1. monoclinic Ra3SrCa2Se3Te3 (space group Cm): PET-MAD-S 1.6 (machine-learned potential) transverse acoustic velocity vT in polycrystalline form 1.820 km s⁻¹, elastic-constant Debye temperature TD 181.2 K
2. HfTaGa (space group Fmmm): r2SCAN+SOC E_f -0.4 eV/atom
3. monoclinic Cd2Zn3O5 (space group Cm), uniaxial strain ε = -2.4% along [100]: r²SCAN (remark: without LO-TO splitting) ω_max(Γ) 560 cm-1
4. trigonal SrLaCu2P2 (space group P-3m1): HSE06 density of electronic states g(E) within roughly 0.2 eV on either side of the Fermi level 0.308 states/eV per atom
5. trigonal Re3S3Se2Te (space group P3m1): HSE06+D3(BJ) (remark: doubtful: it includes the strain energy of another functional's geometry) E_f -0.2 eV/atom
6. Ge3C (space group R-3m): r²SCAN mean atomic volume 17 A^3/atom
7. monoclinic Ba2V2O7 (space group C2/m): vdW-DF-C09 directional harmonic mean hole mass ⟨1/mh*⟩⁻¹ 2.485 m_e
8. orthorhombic Cu2InGaSe2S2 (space group Fmm2), uniaxial strain ε = -2.25% along [010]: r²SCAN d_max from Se to its first coordination shell 2.577 angstrom, strain averaged over the two transverse directions 0.685 %